First-principles data

## TaWSe4 [P-3m1, #164], (0001) plane strained biaxially by -0.5%
r²SCAN+D3(BJ) results
strain perpendicular to the (0001) plane: 0.085 %